At the RPBE on rescaled rev-vdW-DF2 geometries level, one Al atom filling a single Ti vacancy 0.2 Å beneath the Si/Ti-terminated (0001) facet of Ti5Si3 (remark: the same calculation in rev-vdW-DF2 missed its lab check on pure metals) shows a substitution energy (Al taken from solid Al, Ti returned to solid Ti) of 0.21 eV.
According to r2SCAN + harmonic transition-state theory, hydrogen diffusing interstitially in MoP (space group P-6m2) ((001) in-plane diffusion, the slowest direction, tunnelling not included) (remark: not checked against measurements) has a log10 of the diffusivity in m²/s (100 °C) of -29.5, a log10 of the diffusivity in m²/s (400 °C) of -18.9, a log10 of the diffusivity in m²/s (800 °C) of -14.0, an activation energy of diffusion (Arrhenius slope at 400 °C) of 1.76 eV and a log10 of the diffusion prefactor D0 in m²/s (400 °C) of -5.7.
At the ωB97M-V//ωB97X-D3(BJ) level, gaseous N2H4 (name: hydrazine) shows a N 2p share of the orbital emptied by vertical ionization of 88 %, a H 1s share of the orbital emptied by vertical ionization of 6 %, a N 2s share of the orbital emptied by vertical ionization of 6 % and a root-mean-square radius of the orbital emptied by vertical ionization of 1.3 Å.
At the scalar-relativistic PBE0 level, an isolated pair of neutral P and W atoms (lowest electronic state found, spin-unrestricted) (remark: unlike r2SCAN's) shows a net number of unpaired spins (1.2 Å apart) of 3 and a net number of unpaired spins (1.3 Å apart) of 3.
At the r²SCAN level, a hydroxyl's H at interstitial H (charge -1; with two electrons trapped on metals) in amorphous In-Ga-Zn-O (In:Ga:Zn = 5:1:3) (remark: such values missed their lab check, which had only other elements; a learned potential made the glass; most sites may ionize in a larger cell; some sites aren't minima in HSE06; most sites include a lasting rearrangement of the glass; most sites are probably less stable than at charge +1) shows a size of the quadrupole coupling C_Q of ²H (mean over 16 sites) of 0.202 MHz, a size of the quadrupole coupling C_Q of ²H (lowest of 16 sites) of 0.066 MHz, a size of the quadrupole coupling C_Q of ²H (highest of 16 sites) of 0.275 MHz, a scatter (1σ) of the size of the quadrupole coupling C_Q of ²H (over 16 sites) of 0.054 MHz, a size of the quadrupole coupling C_Q of ²H (mean over the 6 sites where its O is bonded to 2 In and 1 Zn) of 0.210 MHz and a size of the quadrupole coupling C_Q of ²H (mean over the 3 sites where its O is bonded to 3 In) of 0.226 MHz.
At the HSE level, a substitutional nitrogen impurity (N_O) in an amorphous oxide of Ga and Zn in the atomic ratio 2:1 (on a fourfold-coordinated O site with Ga (1.85, 1.92 Å) and Zn (2.20, 2.24 Å) neighbors in the defect-free host) (remark: a learned potential made the glass; not checked against measurements, and a related check on crystals missed; a single hole may be bound too weakly; one site in one model; may include the glass's own relaxation) shows an effective correlation energy U of 0.19 eV.
According to r2SCAN+rVV10, one He atom in phosphorus-doped oxide (PSG) with 1 P per 8 Si (Si32P4O74 cell) (lowest-energy site in one cell, centered 2.97 Å from the nearest atom of the pristine glass, shortest contact He–O 2.98 Å) (remark: not checked against measurements; the glass is a bond-switching model) has a solution energy (from the free gas, negative if bound) of -0.04 eV and a zero-point correction to the solution energy of 0.02 eV.
According to r2SCAN+rVV10, NF3 adsorbed on bare Pt(111) (coverage 0.94 per nm², intact) (remark: at best metastable, as a reacted form is lower in r2SCAN+rVV10) has a net Bader charge on the adsorbate of 0.00 e and a work function change on adsorption of -0.36 eV.
According to HSE, the (C_O + V_O) complex in baddeleyite-type HfO2 (charge +1, spin 1/2, on the O site with 4 Hf at a mean 2.20 Å and the O site with 3 Hf at a mean 2.08 Å, about C1 symmetry, nucleus: C with 4 Hf at 2.12 to 2.37 Å, part of the defect and with the most spin) (remark: this charge is never the stable one) has a principal ¹³C hyperfine value (smallest in size) of -27.8 MHz, a principal ¹³C hyperfine value (middle in size) of -30.0 MHz, a principal ¹³C hyperfine value (largest in size) of 146 MHz and a core-polarization part of the isotropic ¹³C hyperfine coupling of -68.3 MHz.
According to transition-state theory on RPBE//r2SCAN+rVV10, the reaction SiH3CH3(g) → SiH2CH3* + H* (dissociative adsorption) at the two atoms of one dimer (bare Si and bare Si) on clean Si(001)-2×1 with one Ga atom at the nearest top-layer site of the same type, not bonded to the site (cell cross-section 2.36 nm² parallel to the surface) (remark: r2SCAN+rVV10 missed its lab check on barriers) has a log10 of the rate of crossing the barrier in s⁻¹ (from the gas at 1 Torr, per free site, 400 °C) of -1.2, a log10 of the rate of crossing the barrier in s⁻¹ (from the gas at 1 Torr, per free site, 600 °C) of -0.5, a log10 of the rate of crossing the barrier in s⁻¹ (from the gas at 1 Torr, per free site, 800 °C) of 0.0 and a log10 of the rate of crossing the barrier in s⁻¹ (from the gas at 1 Torr, per free site, 1000 °C) of 0.4.
According to r2SCAN+rVV10, a wurtzite Al0.67Sc0.33N(0001) thin-film capacitor with its top and bottom Al(001) electrodes shorted together (8-cation-layer monodomain film, zigzag-chain ordering of the minority cation, abrupt interfaces, face-centered cubic aluminum strained to match) (remark: this method missed its lab check; an electrode reconstructed; includes any change in the interface's bonding) has a change in the electron barrier on polarization switching (pointing away from the electrode minus toward it) of -0.65 eV, a change in the electron barrier on polarization switching (pointing away from the electrode minus toward it, scaled to a thick film) of -0.62 eV and an effective screening length of -0.026 Å.
At the DD-PBE0 on HSE06 geometries level, the (Mg_Zn + F_i) complex in GaInO4Zn (space group P2/m) (Ga and Zn ordered in rows, charge 0, spin 1/2, about C1 symmetry, nucleus: O with 1 Ga at 1.88 Å and 2 Zn at 1.97 to 2.02 Å, 2.27 Å from the atom with the most spin) (remark: a lower, rearranged state exists) shows an isotropic ¹⁷O hyperfine coupling a of -74.6 MHz, an axial ¹⁷O hyperfine coupling b (A∥ = a + 2b) of -52.9 MHz, a quadrupole coupling eQVzz/h of ¹⁷O of -4.31 MHz and a net spin on the atom (in its Voronoi cell) of 0.316 electrons.
According to HSE06 on r2SCAN geometries, an O atom (bonded to 1 In and 3 Zn at 1.91 to 2.23 Å) in amorphous indium zinc oxide with an atomic In:Zn ratio of 1:1 (quenched, defect-free, sample ID 4) (remark: such values missed their lab check; a learned potential made the glass) has a quadrupole coupling C_Q of ¹⁷O of 3.05 MHz.
At the rev-vdW-DF2 level, MoO2(acac)2 adsorbed on Mo(110) precovered with 4.6 H per nm² (1.75 nm² cell, acac: acetylacetonate) (remark: an adsorbed state may be short-lived) shows a net Bader charge on the adsorbate of -2.43 e, a work function change on adsorption of -0.84 eV and a highest harmonic wavenumber of the adsorbate of 3115 cm-1.
At the PBEsol on r2SCAN geometries level, glide on (10-10) with slip vector 1/3[-12-10] in CdS (space group P63mc) (slip between atomic layers 2.36 Å apart, 2% in-plane biaxial compression) (remark: not checked against measurements) shows a unstable stacking fault energy (relaxed only along the normal) of 467 mJ/m².
According to PBE0-D3(BJ)//ωB97X-D3(BJ), the gas-phase dissociative ionization e⁻ + SiMe(NC4H8) → SiMe⁺ + NC4H8 + 2 e⁻ (ligand: pyrrolidino) (remark: not checked against measurements) has a thermochemical threshold energy at 0 K of 10.92 eV.
At the r2SCAN with HSE06 band edges level, Er_Ga in monoclinic Ga2O3 (at the 4i position with 6 O nearest neighbours, average bond length 2.00 Å, under the growth conditions giving the lowest formation energy, Δμ(Er) = -4.95 eV, Δμ(Ga) = -0.17 eV vs. the elemental references) (remark: the guest's 4f shell is frozen; not checked against measurements) shows a formation energy with Fermi level at valence band top (charge 0) of 1.32 eV and a formation energy with Fermi level in mid gap of 1.32 eV.
According to LAK on r2SCAN geometries, an O atom (bonded to 2 In and 1 Ga; 3.55 Å from the defect) at an O vacancy (charge +2; the missing O was bonded to 1 In and 2 Ga; nearest metals Ga at 1.9 Å, In at 2.5 Å, Ga at 2.7 Å, In at 3.4 Å and Ga at 3.5 Å) in amorphous indium gallium oxide with an atomic In:Ga ratio of 1:1 (remark: such values missed their lab check; a learned potential made the glass; includes a lasting rearrangement of the glass) has a quadrupole coupling C_Q of ¹⁷O of 4.95 MHz.
According to r2SCAN-D4/SMD//B3LYP-D4, Si-O bond breaking by HF2⁻ in the water-solvated Si(CH3)3-OSiH3 cluster model of a low-permittivity organosilicate (3 extra explicit H2O, [etchant] = 1 M, associative pathway) (remark: this method missed its lab check) has a Gibbs energy barrier at 25 °C (largest rise from the reactants or any minimum reached first) of 85.2 kJ/mol and a log10 of the Eyring rate per bond in s⁻¹ (25 °C, 1 mol/L of etchant) of -2.1.
At the r2SCAN+rVV10 level, a surface Ru atom (bonded to H, 6 Al and 4 Ru, and to Si of the adsorbate; 0.2 Å above the adsorbate-free surface's top heavy atom) beside intact adsorbed SiH3 on bare RuAl (110) substrate (surface coverage 1.00 nm⁻²) (remark: partly dissociated, with a bond stretched by over 18%; at best metastable, as a reacted form is lower) shows a bond length Ru-H of 1.69 Å, a shortest bond length Ru-Al of 2.56 Å, a longest bond length Ru-Al of 2.69 Å, a shortest bond length Ru-Ru of 2.99 Å, a longest bond length Ru-Ru of 3.15 Å and a bond length Ru-Si (to the adsorbate) of 2.65 Å.
According to rev-vdW-DF2, CH3O* on Si-terminated Mo3Si(110) has a shortest bond from adsorbate O to surface Si of 1.68 Å, a C-H bond length within the adsorbate of 1.10 Å and a C-O bond length within the adsorbate of 1.42 Å.
According to ωB97X-D3(BJ), gaseous Al(NH3)⁻ (triplet, in loosely held pieces, anion of: amminealuminium) has a Al-N distance of 3.315 Å.
At the r2SCAN+rVV10 level, the 180° domain wall on the (100) plane in tetragonal KNbO3 (in-plane strain η_1 = η_2 = -3% (Voigt), polar axis along 3) (remark: this method missed its lab check) shows a wall width 2ξ of a tanh profile of 2.0 Å.
According to PBEsol on r2SCAN+rVV10 geometries, perovskite SrTiO3 with 2 Ga for Ti and 1 O vacancy in 8 formula units (lowest arrangement found, stress-free, space group Pmm2, pseudocubic axes a ≤ b ≤ c) (remark: not checked against measurements; its symmetry isn't settled) has a mean Born effective charge of Sr along a of 2.49 e, a mean Born effective charge of Sr along b of 2.49 e, a mean Born effective charge of Sr along c of 2.60 e, a mean Born effective charge of Ti along a of 6.76 e, a mean Born effective charge of Ti along b of 6.76 e and a mean Born effective charge of Ti along c of 7.19 e.